DFT results

Mo(110), with half a layer of O in threefold hollows (2×1), O atom (bonded to C, and to 2 Mo of the surface) of intact adsorbed CoCp(CO)2, coverage 0.89 per nm²
functional: r2SCAN ΔSCF on r2SCAN+rVV10 geometries
remark: not checked against measurements
core-level O 1s binding-energy shift (relative to O bonded to C in gaseous CoCp(CO)2, after adding the adsorbate-free surface's work function): -2.46 eV
initial-state part of the O 1s shift (relative to O bonded to C in gaseous CoCp(CO)2, after adding the adsorbate-free surface's work function): 0.67 eV
final-state (screening) part of the O 1s shift (relative to O bonded to C in gaseous CoCp(CO)2, after adding the adsorbate-free surface's work function): -3.13 eV

TaB₂ (P6/mmm), substitutional Co on the Ta site
functional: PBEsol on r2SCAN geometries
remark: not checked against measurements
E_sol(Co), μ_Co = E_bulk(Co), μ_Ta = E_bulk(Ta): 1.18 eV

amorphous In-Ga-Zn oxide (In:Ga:Zn = 1:4:1), In atom (bonded to 5 O; 3.42 Å from the defect) at an O vacancy holding one H (charge +1; as H on metal; the missing O was bonded to 1 In and 2 Ga; nearest metals Ga at 1.7 Å, Ga at 1.9 Å, In at 2.2 Å, Ga at 3.4 Å and In at 3.4 Å)
functional: HSE06 on r2SCAN geometries
remark: such values missed their lab check, which had only other elements; a learned potential made the glass
¹¹⁵In C_Q: 269 MHz

gaseous SO, name: sulfur monoxide
functional: r2SCAN-D4//ωB97X-D3(BJ)
remark: this method's mean absolute error is over its lab check's limit
electron affinity E(optimized neutral) − E(optimized anion): 0.99 eV

two-atom system of uncharged Tl and Bi in free space, spin treatment: unrestricted, state: lowest found
functional: scalar-relativistic LDA
remark: unlike r2SCAN's
number of spin-up minus spin-down electrons with the atoms 0.45 Å apart: 2
number of spin-up minus spin-down electrons with the atoms 2.2 Å apart: 0.00

two-atom system of uncharged Ca and Ru in free space, spin treatment: unrestricted, state: lowest found
functional: scalar-relativistic MP2
remark: unlike r2SCAN's
number of spin-up minus spin-down electrons with the atoms 1.8 Å apart: 0.00

the reaction Ti(NH)I2* + H* → Ti(NH)I* + HI* on N/Ti-terminated TiN(100)
functional: optB88-vdW//rev-vdW-DF2
remark: the same calculation in rev-vdW-DF2 missed its lab check; only an estimate, as no saddle converged; the top lies below the separated reactants or products
Ea relative to separately adsorbed reactants: 2.09 eV

Ruddlesden-Popper Sr2TiO4 with 2 Al for Ti and 1 O vacancy in 4 formula units, lowest arrangement found, stress-free, space group Cmmm, the ideal Ruddlesden-Popper cell's axes a ≤ b, single domain at 0 K and fixed strain
functional: GGA-PBEsol
remark: the same calculation in r2SCAN+rVV10 missed its lab check
average total (electronic + ionic) dielectric constant: 37.0
static dielectric constant along a: 48.2
total (electronic + ionic) dielectric constant along b: 49.0
c-axis static dielectric constant: 14.0

reaction Ru(C6H6)(chd)* → Ru(cyclo[CH2CHCHCHCHCH])(C6H6)* + H* on Ru(10-15), chd: 1,3-cyclohexadiene
functional: rev-vdW-DF2
remark: this method puts whole depositions too far uphill
reaction energy with each species adsorbed separately: -2.07 eV

polar orthorhombic (Pca21) Hf0.5Zr0.5O2 with Si on 6.25% of the cation sites and uncompensated vacancies on 3.12% of the O sites, stress-free, one quasi-random Hf15Zr15Si2O62 cell, single domain, axis 1 the long one and 3 along the polarization as counted from fluorite
functional: GGA-PBEsol
remark: not checked against measurements; the polar phase is strongly distorted; functionals disagree widely
film piezoelectric modulus d33,f under substrate clamping, along c: -5.05 pm/V

BaTiO₃ crystallized as a defect pyrochlore, vanishing stress tensor
functional: HSE06 on r2SCAN+rVV10 geometries
remark: not checked against measurements; the defect-pyrochlore cell is probably only metastable; the defect-pyrochlore cell's phonons weren't tested
total energy with respect to the perovskite phase: 1707.7 meV per formula unit

two-atom system of uncharged Al and Rb in free space, lowest electronic state found, positive when Rb carries the partial positive charge
functional: scalar-relativistic r2SCAN
dipole moment at R = 1.1 Å: 5.81 D
dipole moment at R = 1.2 Å: 5.85 D
dipole moment at R = 1.3 Å: 6.02 D
dipole moment at R = 1.4 Å: 6.26 D
dipole moment at R = 1.5 Å: 6.52 D
dipole moment at R = 1.6 Å: 6.76 D